LDA predicts that MoGeSi [P21/m] has a mean density of states in a window of roughly ±0.4 eV centred on E_F of 0.135 states/eV per atom.
r2SCAN predicts that the neutral Sb vacancy in LaScSb [I4/mmm, No. 139] (30-atom supercell) has a mean density of states in a window of roughly ±0.4 eV centred on E_F of 1.302 states/eV per atom.